Calculated properties

At the DFT-r2SCAN level, Ca3C3Se in P1 shows an effective mass of electrons at an angle of 6° to [011̄] of 0.41 mₑ, an effective mass of electrons at an angle of 12° to [11̄1̄] of 0.76 mₑ and a CB effective mass m_e* at 30° from the a* direction of 2.0 mₑ.

At the DFT-r2SCAN level, EuRuGe in P4/nmm shows a CIE 1976 lightness of 71, a CIELAB a* of 4, a CIELAB b* (+ yellow, − blue) of -1 and a chroma C* of 4.

According to DFT-r2SCAN, Sr6Rh2Pd in P-31m has a 450 nm reflectance of 42 %, a 550 nm reflectance of 47 %, a 633 nm reflectance of 53 % and a 650 nm reflectance of 54 %.

At the DFT-HSE06 level, PaOICl in R3m shows a calculated band gap E_g of 1.93 eV.

According to r²SCAN+rVV10, C5H11O6P in P-1 has an electron effective mass of 1.30 mₑ.

At the r²SCAN+U level, BaTi₂(P₂O₇)₂ in C2/c shows a magnetic moment per atom of 0.10 μB per atom.

According to DFT-r2SCAN, Nb₂Ir₂GeSi in Pm has an energy above the hull (EAH) of 45 meV per atom, a cohesive energy (E_coh) of 6.73 eV per atom, a volumetric mass density of 10.56 g/cm3 and a ΔH_f (incl. SOC) of -0.782 eV per atom.

At the r²SCAN+U+rVV10 level, MnH₂Cl₂ in C2/m shows a NN H–H separation of 0.74 Å and a minimum manganese–chlorine bond distance d_min of 2.54 Å.

According to r²SCAN+rVV10, FeCrTe4 in P2/m has an average QTAIM atomic volume of Fe of 12.4 Å3, an average QTAIM atomic volume of Cr of 12.0 Å3 and an average QTAIM atomic volume of Te of 32.2 Å3.

At the DFT-r2SCAN level, BaSr₂Pt in Cc shows a Bader partial charge averaged over Ba sites of 0.91 e, a Bader partial charge averaged over Sr sites of 0.79 e and a Bader partial charge averaged over Pt sites of -2.50 e.

According to DFT-r2SCAN, BaPdAu in P6̄m2 (remark: metallic, and in good metals electrons carry most of the heat) has a K/μ of 3.03, a longitudinal sound velocity of 3.01 km s⁻¹, a sound velocity v_T (shear mode) of 1.44 km s⁻¹, a mean sound speed of 1.62 km s⁻¹, a Debye temperature θ_D of 160 K and a minimum lattice contribution to the thermal conductivity of 0.36 W m-1 K-1.

According to r²SCAN+rVV10, CsK₂Pt₃P₂ in R3̄m has a calculated SOC-corrected band gap of 0.00 eV.

According to r²SCAN+U, ScVO₃ in R3̄ has an on-site magnetic moment m_V of 1.55 μB.

According to r²SCAN+U, colquiriite-type LiCaCrF₆ has a stiffness coefficient c11 of 112 GPa, a stiffness coefficient c12 of 47.0 GPa, a stiffness coefficient c13 of 54.7 GPa, a stiffness coefficient c33 of 99.4 GPa, a stiffness coefficient c44 of 49.2 GPa and a stiffness coefficient c15 of 15.4 GPa.

At the r²SCAN+U shifted to the HSE06 gap level, RaCoOsO6 in P312 shows a refractive index n (λ → ∞) of 2.45, an optical dielectric constant of 5.99, a real refractive index (589 nm) of 2.81, a long-wavelength refractive-index anisotropy of 0.257, a birefringence at a wavelength of 589 nm of 0.352 and a lowest photon energy with direct absorption coefficient α_dir ≥ 1 μm⁻¹ of 1.95 eV.

At the DFT-r2SCAN level, Tl2Pd3(P2O7)2 in Imma shows a 6s-projected electron count per Tl site in the occupied bands of 1.9, a DOS-weighted average of E − E_VBM over occupied Tl 6s states of -3.17 eV, a 6p-projected electron count per Tl site in the occupied bands of 0.4, a DOS-weighted average of E − E_VBM over occupied Tl 6p states of -3.91 eV, a 4d-projected electron count per Pd site in the occupied bands of 8.6 and a DOS-weighted average of E − E_VBM over occupied Pd 4d states of -1.57 eV.

At the DFT-r2SCAN level, SrPd₂Ge in Pnma shows a 4d-projected electron count per Pd site in the occupied bands of 9.4, a Pd 4d-band center vs. E_F (occupied states) of -2.95 eV, a 4s-projected electron count per Ge site in the occupied bands of 1.5, a Ge 4s-band center vs. E_F (occupied states) of -8.82 eV, a 4p-projected electron count per Ge site in the occupied bands of 3.2 and a Ge 4p-band center vs. E_F (occupied states) of -2.89 eV.

At the r²SCAN+rVV10 level, SrCaBi₃ in Pnna shows a Bader partial charge averaged over Sr sites of 1.37 e, a Bader partial charge averaged over Ca sites of 1.39 e and a Bader partial charge averaged over Bi sites of -0.92 e.

At the DFT-r2SCAN level, Mn₁₂Ge₅ in R32 shows a magnetic moment per atom of 0.82 μB per atom.

At the DFT-r2SCAN level, Nb₃W₄Mo₄ in C2/m shows a 4d-projected electron count per Nb site in the occupied bands of 4.2, a Nb 4d-band center vs. E_F (occupied states) of -2.36 eV, a 5d-projected electron count per W site in the occupied bands of 4.9, a W 5d-band center vs. E_F (occupied states) of -2.66 eV, a 4d-projected electron count per Mo site in the occupied bands of 5.2 and a Mo 4d-band center vs. E_F (occupied states) of -2.58 eV.

According to DFT-r2SCAN, Cu₄GaAl in C2/m has a 3p-projected electron count per Al site in the occupied bands of 2.7 and an Al 3p-band center vs. E_F (occupied states) of -4.43 eV.

At the DFT-r2SCAN level, PdRh₂Te₄ in C2/m shows a principal EFG component V_zz at the Pd site of -4.98 ×10²¹ V/m², an EFG asymmetry parameter η at the Pd site of 0.26, a Pd quadrupolar coupling magnitude of 79.4 MHz, a position of the highest-frequency peak in the palladium NQR spectrum of 23.5 MHz, a principal EFG component V_zz at the Rh site of 1.65 ×10²¹ V/m² and an EFG asymmetry parameter η at the Rh site of 0.35.

At the r²SCAN+rVV10 level, Fr₂KGdBr₆ in Fm3̄m shows a calculated smallest valence-to-conduction band separation at the same k-point of 3.76 eV and a calculated SOC-corrected band gap of 3.54 eV.

At the r²SCAN+SOC level, 2-manganese tetraphosphide shows a VB spin splitting of 0.00 meV, a linear-in-k valence-band spin-splitting parameter of 0.00 eV Å, a spin-orbit-induced spin splitting in the conduction band of 0.00 meV and a conduction-band spin-splitting constant α of 0.00 eV Å.

According to r²SCAN+U, Tl₃Zn₂NiF₉ in P3̄m1 has a Weiss temperature of -9.6 K.

At the DFT-r2SCAN level, Y₆GeAs₂S₃ in C2/m shows an average QTAIM atomic volume of Y of 15.6 Å3, an average QTAIM atomic volume of Ge of 33.0 Å3, an average QTAIM atomic volume of As of 32.4 Å3 and an average QTAIM atomic volume of S of 28.9 Å3.

According to DFT-r2SCAN, CaNi in Pnma has a Bader partial charge averaged over Ca sites of 1.28 e and a Bader partial charge averaged over Ni sites of -1.28 e.

According to DFT-r2SCAN, RbKCuF₆ in P312 has a magnetic moment per atom of 0.11 μB per atom.

According to r²SCAN+rVV10, Bi₂Te in I4₁/amd has a Bader partial charge averaged over Bi sites of 0.28 e and a Bader partial charge averaged over Te sites of -0.56 e.

At the DFT-r2SCAN level, ScFe₂BP in I4mm shows a stiffness coefficient c11 of 231 GPa, a stiffness coefficient c12 of 137 GPa, a stiffness coefficient c13 of 79.7 GPa, a stiffness coefficient c33 of 313 GPa, a stiffness coefficient c44 of 113 GPa and a stiffness coefficient c66 of 135 GPa.

At the r²SCAN+rVV10 level, Cs₂RbBAs₂ in C2/c shows a m_h* (10° from c*) of 2.2 mₑ, an effective mass of holes in the b direction of 3.0 mₑ and a m* of holes at 10° from the a-axis of 5.0 mₑ.

At the DFT-r2SCAN level, nickel digermanide in Cmce shows a cell volume per atom of 14.8 Å³/atom.